Simulation summary

| compound | symmetry | system | theory | remark | result |
|---|---|---|---|---|---|
| pyrochlore scandium disilicate | Fd3̄m, No. 227 | - | PBEsol | - | formation energy -3.26 eV per atom |
| TaMoAsSb | Imm2 | - | LAK | - | density of states within about 0.2 eV of the Fermi level 0.364 states/eV per atom; mean Fermi velocity 4.369 10⁵ m/s |
| AlWTiHf2N5 | Imm2 | -1% uniaxial strain along [010] | WC | - | computed band gap 0.00 eV |
| WC-type zirconium monotelluride | - | - | PBEsol | - | density of states within about 0.2 eV of the Fermi level 0.142 states/eV per atom |
| Pd5Cu | Cmmm | +1.5% biaxial strain in the (001) plane | r2SCAN | - | longest distance from Cu to its first shell of neighbours 2.749 Å; strain normal to the (001) plane -2.196 % |
| VAu₄ | C2/m, No. 12 | +3% biaxial strain in the (100) plane, other dimensions held | PBEsol+DMFT | - | largest lasting moment of a d shell in the paramagnet 3.016 μB; largest instantaneous moment of a d shell 3.258 μB |
| Co4Ni4N | I4/mmm | +3.6% uniaxial strain along [001], other dimensions held | HSE06 | - | density of states within about 0.2 eV of the Fermi level 0.341 states/eV per atom; spin polarisation near the Fermi level -47.28 %; largest spin moment on one atom 2.161 μB |
| ordered Ga₀.₈₇₅Al₀.₁₂₅Te | P3m1, No. 156 | - | vdW-DF2 | doubtful: the gap is so narrow that the bands may be crossed or inverted | computed smallest direct gap 0.033 eV |
| Ti₃NiPd₂Ge₂Si | Amm2, No. 38 | - | PBEsol | - | reflectance at 589 nm 48.59 %; refractive index at 589 nm 3.591; extinction coefficient at 589 nm 2.620; refractive index at 193 nm 1.734; extinction coefficient at 193 nm 2.223 |
| ZrSeTe | I2₁2₁2₁, No. 24 | - | LDA | doubtful: it includes the strain energy of another functional's geometry | formation energy -0.63 eV per atom |
| ordered LaCd₀.₅Zn₀.₅SbO | P4̄m2, No. 115 | - | MACE-MPA-0 (machine-learned potential) | without LO-TO splitting | highest zone-center phonon 391 cm⁻¹ |
| Cu₂ZnSi₂ | C2/m, No. 12 | +2% biaxial strain in the (001) plane | HSE06 | - | computed band gap 0.00 eV |
| Ga2Se3 | R-3 | - | HSE06 | - | density of states within about 0.2 eV of the Fermi level 0.057 states/eV per atom |
| LiGe2As3 | Imm2 | - | PET-OMat-S (machine-learned potential) | - | volume 23.9 Å³ per atom |
| Hf5Cr | Cmmm | on the lattice of Ti5Cr | EV93 | - | density of states within about 0.2 eV of the Fermi level 1.007 states/eV per atom |
| hcp argon | P6₃/mmc, No. 194 | - | WC | doubtful: it includes the strain energy of another functional's geometry | energy relative to the fcc structure 2.08 meV/atom |